Ba2AlPaO6 (Fm-3m, no. 225)
functional: HSE06
calculated Eg^dir: 5.16 eV

La4Sn2ICl3 (P3m1, no. 156)
functional: HSE06
calculated Eg^dir: 0.69 eV

Mn2TlSbTe (I4mm)
functional: r2SCAN
calculated Eg^dir: 1.23 eV

Sr(OH)Cl (P63mc)
functional: r2SCAN+rVV10
calculated Eg^dir: 5.68 eV

SrMg4GeSb2 (R-3m, no. 166)
functional: HSE06
calculated Eg^dir: 1.48 eV

NdCuOTe (P4/nmm)
functional: HSE06
remark: 4f levels left out
calculated Eg^dir: 2.61 eV

Na2MnGeS4 (I-4)
functional: HSE06
calculated Eg^dir: 3.26 eV

LuCuSe2 (P21/c, no. 14)
functional: HSE06
calculated Eg^dir: 1.88 eV

CsNa5As2 (Immm, no. 71)
functional: HSE06
calculated Eg^dir: 0.47 eV

Sr2InRuO6 (P42/n, no. 86)
functional: HSE06
calculated Eg^dir: 2.66 eV

KLiCd3S4 (R3m, no. 160)
functional: HSEsol
calculated Eg^dir: 2.44 eV
calculated density: 4.01 g/cm^3
energy relative to competing phases: 10 meV atom⁻¹

berlinite (AlPO4) (P3121)
functional: HSE06
calculated Eg^dir: 7.81 eV

CaAgP (Pnma, no. 62)
functional: HSE06
calculated Eg^dir: 0.88 eV

KTlI2 (Amm2, no. 38)
functional: HSE06
calculated Eg^dir: 3.26 eV

Mg4ZnSe5 (I-4, no. 82)
functional: r2SCANh
calculated Eg^dir: 3.59 eV
calculated density: 3.63 g/cm^3
energy relative to competing phases: 12 meV atom⁻¹

LiFe4VO8 (C2/m, no. 12)
functional: r2SCAN+U
calculated Eg^dir: 1.27 eV

ZrCl4 (P2/c)
functional: HSE06
calculated Eg^dir: 4.93 eV

CsPb2GaO6 (C2/m, no. 12)
functional: HSE06
calculated Eg^dir: 3.02 eV

Rb2SnTe3 (C2/m, no. 12)
functional: HSE06
calculated Eg^dir: 1.53 eV

Rb2Be2O3 (I213, no. 199)
functional: HSE06
calculated Eg^dir: 4.18 eV
calculated density: 3.38 g/cm^3
energy relative to competing phases: 74 meV atom⁻¹

Li2ZnIn2S5 (P-1)
functional: HSE06
calculated Eg^dir: 1.79 eV

Sr2La2O5 (Cmcm, no. 63)
functional: r2SCAN
calculated Eg^dir: 3.62 eV

PbS (Cmcm, no. 63)
functional: HSE06
calculated Eg^dir: 1.68 eV
expt.: PbS (rocksalt, Fm-3m): smallest direct gap 0.41 eV (300 K)

NiCoF6 (P21/c, no. 14)
functional: r2SCAN+U
calculated Eg^dir: 1.62 eV